crystal & space group & case & theory & work function [eV] \\
\hline
CaAu2AgAl2 & P-3m1 & (11-20) surface, 8.9 Å film & r²SCAN+SOC & 4.18 \\
MoTaO4 (110) surface & I41md & 4.9 Å film & r²SCAN+D3(BJ)-ATM & 5.45 \\
Cu3Rh3Ir (0001) surface & P63/m & 6.5 Å film & r²SCAN+SOC & 5.10 \\
BaPtNiAl5 & Imm2 & (100) surface, 8.2 Å film & mBEEF & 3.89 \\
Zr8NO2 & - & (10-10) film, about 12 Å thick (on the ordered crystal's own axes), with Se for the outermost O & HSE06 hybrid DFT & 3.34 \\
Ti2MoSb & P4/mmm & (110) surface, 4.8 Å film & DFT (PBEsol) & 4.41 \\
Ca3Ir2Ge4 & C2/m & (010) surface, 4.3 Å film & vdW-DF3-opt2 & 3.92 \\
ReBe2 & - & (10-10) surface slab, about 11 Å thick, with Zn for the outermost Be & r2SCAN meta-GGA & 4.56 \\
CuRh2W (100) surface & I4/mmm & 9.6 Å film & HSE06 hybrid DFT & 4.79 \\
PdCaAs2 (001) surface & Cmcm & 9.3 Å film & DFT (PBEsol) & 4.07 \\
SnTa2Se4 (100) surface & Imm2 & 8.5 Å film & r²SCAN+SOC & 4.32 \\
RuCoP2 (001) surface & P21/m & 17.3 Å film & r2SCAN meta-GGA & 5.28 \\